{"compound": "gaseous NiF(acac)", "system": "name: (acetylacetonato)fluoronickel", "method": "r2SCAN-D4//ωB97X-D3(BJ)", "remark": "the singlet is spin-contaminated, so the true gap may differ much", "electronic energy of the singlet relative to the triplet [eV]": 0.31}